GaAlN2 (R-3m), +1% biaxial strain in the (0001) plane by DFT-PBEsol => relative change in the (0001) interplanar spacing -0.259 %